{"formula": "orthorhombic CaRhO₃", "sg": "Cmcm", "xc": "HSE06 hybrid DFT", "maximum site-projected spin moment [μB]": 0.653}
{"formula": "tetragonal Nb₄TaC₅", "sg": "I4/m", "case": "on the lattice of Hf4TaC5", "xc": "r²SCAN+SOC", "DOS within ~0.2 eV of EF [states/eV per atom]": 0.379}
{"formula": "monoclinic Cs₂InSb", "sg": "P2₁/m", "xc": "HSE06 hybrid DFT", "cell volume per atom [Å³/atom]": 50.0}
{"formula": "monoclinic LaTlInAsSe₄", "sg": "P2/m", "xc": "DFT (PBEsol)", "heat of formation [eV per atom]": -0.72}
{"formula": "C14H18Cu2Cl4N2", "sg": "C2/m", "xc": "HISS", "calculated smallest valence-to-conduction band gap at the same k-point [eV]": 1.870}
{"formula": "tetragonal Nb₄Re", "sg": "I4/m", "xc": "PET-OMat-S (machine-learned potential)", "bulk modulus [GPa]": 202}
{"formula": "monoclinic FrNa₂LiCu₂P₂", "sg": "C2/m", "case": "at 1 GPa", "xc": "B3PW91", "threshold energy for strong absorption (10 per micrometer) [eV]": 2.284, "reflectance R at λ = 589 nm [%]": 29.86, "refractive index at a wavelength of 589 nm": 3.391, "k (589 nm)": 0.241, "refractive index at a wavelength of 193 nm": 1.480, "k (193 nm)": 1.714}
{"formula": "C6H4ClP3", "sg": "P-1", "xc": "rVV10", "calculated smallest valence-to-conduction band gap at the same k-point [eV]": 0.805}
{"formula": "monoclinic Rh₁₀HfGe₅", "sg": "Pm", "xc": "r²SCAN+SOC", "DOS within ~0.4 eV of EF [states/eV per atom]": 0.456}
{"formula": "tetragonal Mo₄CrMn₃", "sg": "P4/mmm", "xc": "r2SCAN meta-GGA", "remark": "doubtful", "cell volume per atom [Å³/atom]": 14.1}
{"formula": "monoclinic TaSn₂PtS₈", "sg": "P2/m", "xc": "DFT-LDA", "remark": "doubtful: it includes the strain energy of another functional's geometry", "heat of formation [eV per atom]": -0.72}
{"formula": "HfTi3Si2Ge2", "sg": "Pm", "xc": "DFT-LDA", "DOS within ~0.2 eV of EF [states/eV per atom]": 0.319}
{"formula": "C10H8Br2F2Sb2Ni", "sg": "P-1", "xc": "PBEsol+DMFT", "max. long-lived d moment (PM state) [μB]": 0.874, "largest instantaneous d-shell moment m_inst [μB]": 1.222, "quasiparticle mass enhancement factor m*/mb": 2.492}
{"formula": "monoclinic CoGeO₂", "sg": "Cm", "xc": "rev-vdW-DF2", "remark": "not the ground state", "DOS within ~0.2 eV of EF [states/eV per atom]": 0.298, "maximum site-projected spin moment [μB]": 0.886}
{"formula": "rhombohedral Mo₄ReS₆Te₄", "sg": "R3m", "xc": "r²SCAN+D3(BJ)", "heat of formation [eV per atom]": -0.58}
{"formula": "InSb", "sg": "Cmcm", "case": "+0.5% biaxial strain in the (010) plane", "xc": "DFT-LDA", "DOS within ~0.4 eV of EF [states/eV per atom]": 0.417}
{"formula": "trigonal Hf₄TiSe₈Te₂", "sg": "P3m1", "xc": "r²SCAN+rVV10", "heat of formation [eV per atom]": -1.37}
{"formula": "tetragonal InRhCo₂C", "sg": "P4/mmm", "xc": "rSCAN", "remark": "doubtful: a missing or small moment may come from starting with too little spin, or none", "cell volume per atom [Å³/atom]": 11.9}
{"formula": "CaOsPtSi2", "sg": "I-4m2", "xc": "DFT-LDA", "DOS within ~0.2 eV of EF [states/eV per atom]": 0.306}
{"formula": "hexagonal PtNi₇", "sg": "P6̄m2", "case": "-1.2% biaxial strain in the (0001) plane", "xc": "DFT (PBEsol)", "cell volume per atom [Å³/atom]": 10.9}
{"formula": "rhombohedral Cd₃Zn₂Se₄Te", "sg": "R3m", "xc": "DFT (PBEsol)", "heat of formation [eV per atom]": -0.52}
{"formula": "trigonal VSn₂PtS₈", "sg": "P3̄m1", "xc": "rev-vdW-DF2", "net spin moment [μB per atom]": 0.08}
{"formula": "Nb4ZrFe5", "sg": "P4/mmm", "case": "at 6 GPa", "xc": "PET-OMat-S (machine-learned potential)", "elastic constant C44 [GPa]": 52.80, "Poisson's ratio from the Hill-averaged bulk and shear moduli": 0.379, "speed of sound (longitudinal, polycrystalline) [km/s]": 5.579, "isotropic aggregate VS [km/s]": 2.467, "ΘD (elastic) [K]": 341.2}
{"formula": "monoclinic Na₂ScBiSe₂S₂", "sg": "P2/m", "xc": "DFT-LDA", "threshold energy for strong absorption (10 per micrometer) [eV]": 2.191, "reflectance R at λ = 589 nm [%]": 36.71, "refractive index at a wavelength of 589 nm": 4.057, "k (589 nm)": 0.260, "refractive index at a wavelength of 193 nm": 1.123, "k (193 nm)": 1.329}